β-Si3N4(0001) (6.0 OH nm⁻², 6.0 NH nm⁻²) covered with 0.7 nm⁻² of adsorbed HCl, 1.50 nm² cell by r2SCAN+rVV10 (remark: the starting surface has a lower form) → mean Bader charge before the modification (surface N bonded to 1 H of the added atoms) -2.01 e, mean Bader charge after the modification (surface N bonded to 1 H of the added atoms) -1.78 e, mean length of the intact back bonds to Si before the modification (surface N bonded to 1 H of the added atoms) 1.720 Å, mean length of the intact back bonds to Si after the modification (surface N bonded to 1 H of the added atoms) 1.831 Å
β-Ga2O3, Mo_Ga center, charge +1, spin 1, on the Ga site with 6 O at a mean 2.00 Å, about C1 symmetry, nucleus: Ga with 4 O at 1.83 to 1.85 Å, 3.38 Å from the atom with the most spin by PBEsol on HSE06 geometries → quadrupole coupling eQVzz/h of ⁶⁹Ga 15.0 MHz, net spin on the atom (in its Voronoi cell) 0.008 electrons
zircon-type ZrSiO4, (F_O + H_i) complex, charge 0, atom: Si with 1 H at 1.45 Å, 3 O at 1.64 to 1.65 Å and 1 F at 2.12 Å, 1.5 Å from the defect by r²SCAN → Bader charge of Si (ground state) 3.08 e, change in the Bader charge of Si (from the perfect crystal) -0.11 e
SiO2 (amorphous, OH coverage 4.1 nm⁻²), reaction O-H* + O-B(NMe2)2* → (O)2B(NMe2)* + HNMe2 (later ligand exchange; following O-H* + B(NMe2)3 → O-B(NMe2)2* + HNMe2; the grafted B is bonded to one O of the surface), 1.45 nm² cell by r2SCAN+rVV10 (remark: one patch of a glass that a learned potential made) → H-N distance at the transition state (a bond that the reaction forms) 1.05 Å, B-O distance at the transition state (a bond that the reaction forms) 2.37 Å, O-H distance at the transition state (a bond that the reaction breaks) 1.73 Å, B-N distance at the transition state (a bond that the reaction breaks) 1.57 Å
4H-SiC, boron on the silicon site neighboring vanadium on the silicon site, 4H polytype, charge -1, spin 1/2, on the hexagonal site of Si and the quasi-cubic site of Si, about C1 symmetry by HSE06 → net spin on all the B atoms 0.01 electrons, net spin on all the C atoms -0.09 electrons, net spin on all the Si atoms 0.05 electrons, net spin on all the V atoms 1.02 electrons
bond-breaking step CH3CH2OH* → CH3CH2O* + hydrogen adatom on ruthenium (0001) with a preadsorbed C2H5 density of 4.9 nm⁻², 1.02 nm² cell by harmonic transition-state theory on r2SCAN+rVV10//rev-vdW-DF2 (remark: the same calculation in rev-vdW-DF2 missed its lab check on clean surfaces' barriers; the layer has a lower arrangement that the search missed; the layer rearranges into a lower form than its reference; the search may have missed a lower arrangement of the layer) → log10 of the forward rate constant in s⁻¹ (200 °C) 9.5, log10 of the forward rate constant in s⁻¹ (300 °C) 10.0, log10 of the forward rate constant in s⁻¹ (400 °C) 10.5, log10 of the backward rate constant in s⁻¹ (300 °C, per site at unit coverages) 4.9
amorphous SnO2 containing an H_i defect, 156-atom sample no. 5 by HISS (remark: a learned potential made the glass; not checked against measurements) → transition level below conduction band (+1/-1, between each charge's most stable site, counting only the hydride at -1) -1.01 eV, transition level below conduction band (+1/-1, between each charge's most stable site) -0.34 eV
reaction SiH2I2* → SiH2I* + I* on Si-terminated IrSi(011) (axes b < a < c) precovered with 2.5 CH2CHCH2 per nm², 1.57 nm² cell by harmonic transition-state theory on optB88-vdW//rev-vdW-DF2 (remark: the same calculation in rev-vdW-DF2 missed its lab check on clean surfaces' barriers; it may split as it lands; the saddle is mainly another motion than the bond's breaking) → log10 of the forward rate constant in s⁻¹ (200 °C) 4.6, log10 of the forward rate constant in s⁻¹ (300 °C) 6.0, log10 of the forward rate constant in s⁻¹ (400 °C) 6.9
diffusion of the pair of substitutional Mg and a vacancy on Al sites along the Σ5 (210)[001] symmetric tilt grain boundary in L12 Al3Sc by RPBE (remark: not checked against measurements) → migration barrier (along [001]) 0.78 eV, migration barrier (along [1-20]) 1.02 eV, migration barrier in the easiest direction minus the bulk's -0.17 eV, migration barrier in the easiest direction minus the bulk's, plus the segregation energy -1.14 eV
interstitial H near the Si2N2O/Si(001) interface, 0.5 Å into the Si from interface 1, bonded to 1 Si at charge +1, bonded to 1 Si at charge -1 by TASK (remark: one site in one model; a metastable level in HSE06; not converged with the cell's size; the same calculation in HSE06 missed its lab check) → transition level above valence band of Si (0/-1) 0.16 eV
chlorine interstitial (Cl_i) in a-In-Ga-Zn-O with In:Ga:Zn = 3:2:1, mean over sites by r2SCAN + transition-state theory (remark: a learned potential made the glass; not checked against measurements; a lower hop is often missed; one hop doesn't show how mobile it is) → log10 of the lowest-barrier hop's rate per second (charge -1, Cl moves to another place, at 100 °C) -4.5, log10 of the lowest-barrier hop's rate per second (charge -1, Cl moves to another place, at 250 °C) 0.4, log10 of the lowest-barrier hop's rate per second (charge -1, Cl moves to another place, at 400 °C) 3.1
Ni2Si [Pnma], Ti_Si center by RPBE on r2SCAN geometries (remark: not checked against measurements) → solution energy (against bulk Ti and bulk Si) 0.52 eV
Si at the Σ = 9 (114)[1-10] symmetric tilt grain boundary in fcc Cu, substituting for Cu, 3.69 solute atoms per nm² by r2SCAN + Landauer transport (remark: this method missed its lab check on pure metals' clean boundaries; a lower structure may exist; may not be converged) → specific resistance added to the clean boundary's 0.17 fΩ m², specific resistance 0.288 fΩ m², mean electron reflection probability 24.6 %, Landauer conductance per area 0.8542 ×10¹⁵ S/m²
bare rutile TiO2(110), ordered monolayer of C6H6O (R-OH → RO* + H*, R = phenyl, H* on a surface anion) by optB88-vdW on rev-vdW-DF2 geometries (remark: this kind of calculation missed its lab check; sensitive to the slab's thickness; at one density or more, not every molecule is bonded to the surface; at one density or more, protons moved, so the layer isn't quite the equation's product) → packing density with the lowest energy per molecule (out of 2.61, 3.49 and 5.23) 2.61 molecules/nm²
m-HfO2, (La_Hf + W_Hf) complex, in its lowest form at each charge by DD-r2SCAN (remark: the supercell may bias an open shell's anisotropy; not checked against measurements) → lowest principal value of the elastic dipole (positive if it expands the crystal) (charge -1, Fermi level at the valence band top) 13.0 eV, middle principal value of the elastic dipole (positive if it expands the crystal) (charge -1, Fermi level at the valence band top) 15.8 eV, highest principal value of the elastic dipole (positive if it expands the crystal) (charge -1, Fermi level at the valence band top) 23.4 eV
zinc-doped Hf0.5Zr0.5O2 in the polar Pca2_1 phase, Zn on 3.12% of cation sites with compensating V_O on 1.56% of O sites, (001) film at -2% biaxial strain, one quasi-random Zr16Hf15ZnO63 cell, uniform polarization reversal with oxygen crossing the cation planes, through Pbcm by r2SCAN+rVV10 → volume per cation site (at the transition state) 32.42 Å³, calculated band gap (at the transition state) 3.8 eV
interstitial B atom in the subsurface layers of the Si/Ti-terminated TiSi(210) slab, axes b < c < a, 1.0 B atoms/nm², most stable site 2.15 to 4.3 Å deep by RPBE on rescaled rev-vdW-DF2 geometries (remark: the same calculation in rev-vdW-DF2 missed its lab check on pure metals) → absorption energy (B taken from gaseous BH3 minus 3/2 H2, negative if exothermic) 0.20 eV, energy relative to B on the surface -0.51 eV
Si dangling bond (backed by three C) with added Cl near the interface of nitrided SiO2 on the polar faces of 4H-SiC, 0.7 Å into the 4H-SiC from interface 1, the Si face, (0001), of 4H-SiC against nitrided SiO2 by r²SCAN (remark: one site in one model; the site was built around H, so may be tight; a lower structure may be missing; not checked against measurements) → passivation reaction energy (negative if exothermic) exchanging atoms with Cl2 molecules (Fermi level at mid-gap of 4H-SiC) -3.04 eV, passivation reaction energy (negative if exothermic) from HCl, releasing 1/2 H2 (Fermi level at mid-gap of 4H-SiC) -2.07 eV
a-GaZnO (Ga:Zn = 2:1), O atom (bonded to 3 Ga; 3.79 Å from the defect) at an O vacancy with one H 3.5 Å away (charge -1; as H on metal; the missing O was bonded to 2 Ga and 1 Zn; the metals nearest to the vacant site are Ga at 1.3 Å, Ga at 1.8 Å, Zn at 2.1 Å, Ga at 3.2 Å and Ga at 3.5 Å) by r²SCAN (remark: such values missed their lab check; a learned potential made the glass; metals trap two of the electrons) → quadrupole coupling C_Q of ¹⁷O 5.23 MHz, field-gradient asymmetry η 0.23
Si, (In_Si + Fe_i) complex, net spin 4 μB at charge +1 and 3 μB at charge 0 by HSE06 (remark: such values missed their lab check) → relaxation energy (charge +1, from the geometry of charge 0) 0.08 eV, Huang Rhys factor (charge +1, from the geometry of charge 0) 3.7, effective phonon energy (charge +1, along the +1/0 configuration coordinate) 21 meV, relaxation energy (charge 0, from the geometry of charge +1) 0.08 eV, Huang Rhys factor (charge 0, from the geometry of charge +1) 3.6, effective phonon energy (charge 0, along the +1/0 configuration coordinate) 21 meV
zinc-blende GaP [F-43m], S on P's site next to interstitial H, in its lowest form at each charge by DD-r2SCAN (remark: the pair may not be bound; not checked against measurements) → relaxation volume (charge +2, Fermi level at the valence band top) 14.6 Å³, relaxation volume (charge +2, Fermi level at the conduction band bottom) 8.8 Å³, slope of the formation energy with tensile biaxial strain in the (001) plane (charge +2, Fermi level at the valence band top, minimum over orientations) -95 meV/%, slope of the formation energy with tensile biaxial strain in the (001) plane (charge +2, Fermi level at the valence band top, maximum over orientations) -93 meV/%, slope of the formation energy with tensile strain under uniaxial stress along [110] (charge +2, Fermi level at the valence band top, minimum over orientations) -65 meV/%, slope of the formation energy with tensile strain under uniaxial stress along [110] (charge +2, Fermi level at the valence band top, maximum over orientations) -28 meV/%
cubic Sc2O3 [Ia-3], Zr on Sc's site, charge -1, on the Sc site with 6 O at 2.08 to 2.16 Å, atom: Zr with 6 O at 2.07 to 2.35 Å, part of the defect by PBEsol ΔSCF on r2SCAN geometries (remark: such values missed their lab check, which had only other elements) → core-level Zr 3d binding-energy shift (relative to Zr on Sc's site at charge +1) -1.65 eV
V2N [P-31m], migration of the gold interstitial by r²SCAN → Bader charge of Au (in the lowest state) -1.51 e, magnetic moment of Au (in the lowest state) 0 μB, relaxation volume (in the lowest state) 22.4 Å³, shortest Au-V distance (in the lowest state) 2.32 Å
hexagonal La2O3 [P-3m1], Ge on La's site next to a vacancy of O, charge +3, on the O site with 6 La at 2.73 Å and the O site with 4 La at 2.37 to 2.45 Å, atom: Ge with 4 O at 1.78 to 1.80 Å, part of the defect by r2SCAN ΔSCF (remark: such values missed their lab check) → core-level Ge 2p binding-energy shift (relative to Ge on La's site at charge +1) 0.11 eV, initial-state part of the Ge 2p shift (relative to Ge on La's site at charge +1) 0.10 eV, final-state (screening) part of the Ge 2p shift (relative to Ge on La's site at charge +1) 0.01 eV